Within r2SCAN, monoclinic In₄GaNSb₄ (Cm, No. 8) is found to have an average distance from the N site to its 4 nearest neighbors of 2.237 Å.
Within PBEsol, monoclinic Ga₂AlN₃ (Cm, No. 8) is found to have an average distance from the N site to its 4 nearest neighbors of 1.930 Å.
Within r2SCAN, WMoP3N (Cm) is found to have an average distance from the N site to its 4 nearest neighbors of 2.198 Å.
monoclinic Al₆N₅As (Pm, No. 6) was studied in PBEsol, where its average distance from the N site to its 4 nearest neighbors equals 1.936 Å.